First-principles data

1. GaV (P4/mmm): r2SCAN meta-GGA formation energy from the elements -0.30 eV/atom
2. AuPtCa2 (Amm2): r2SCAN meta-GGA formation energy from the elements -0.92 eV/atom
3. Ba5As9 (Fdd2): r2SCAN+rVV10 formation energy from the elements -1.03 eV/atom
4. AlAg2SrSe4 (I222): r2SCAN+rVV10 formation energy from the elements -0.96 eV/atom
5. SrBi2TiO6 (R3): r2SCAN meta-GGA formation energy from the elements -2.24 eV/atom
6. Ni2P5O16 (P2/c): r2SCAN+U formation energy from the elements -1.97 eV/atom
7. K2PbZr3O8 (R3m): r2SCAN meta-GGA formation energy from the elements -2.90 eV/atom
8. Cu3LiRb4F12 (I4/mmm): r2SCAN meta-GGA formation energy from the elements -2.50 eV/atom